First-principles data

We ran transition-state theory with Eckart tunneling on r2SCAN-D4//ωB97X-D3(BJ) on the gas-phase ligand exchange GeCl4 + Si2H6 → GeHCl3 + SiH3SiH2Cl (remark: not checked against measurements) and found that its base-10 logarithm of the limiting high-pressure rate constant k_∞ in cm³ molecule⁻¹ s⁻¹ at 100 °C is -36.0, its base-10 logarithm of the limiting high-pressure rate constant k_∞ in cm³ molecule⁻¹ s⁻¹ at 200 °C is -31.3, its base-10 logarithm of the limiting high-pressure rate constant k_∞ in cm³ molecule⁻¹ s⁻¹ at 300 °C is -28.1 and its base-10 logarithm of the limiting high-pressure rate constant k_∞ in cm³ molecule⁻¹ s⁻¹ at 400 °C is -25.9.

When the gas-phase addition WO2Cl2 + HCHO → W(HCOO)(OH)Cl2 is calculated with transition-state theory with Eckart tunneling on CCSD(T)//ωB97X-D3(BJ) (remark: not checked against measurements; needs a change of spin, so may be far slower; may be far slower at low pressure; a path in another spin may be far faster; strong spin-orbit coupling is left out; its basis overbinds saddles with such heavy atoms, so the barrier is probably too low), the common logarithm of the limiting high-pressure second-order rate constant in cm³/(molecule·s) at 100 °C via the singlet pathway is -43.8, the common logarithm of the limiting high-pressure second-order rate constant in cm³/(molecule·s) at 200 °C via the singlet pathway is -38.2, the common logarithm of the limiting high-pressure second-order rate constant in cm³/(molecule·s) at 300 °C via the singlet pathway is -34.3 and the common logarithm of the limiting high-pressure second-order rate constant in cm³/(molecule·s) at 400 °C via the singlet pathway is -31.5.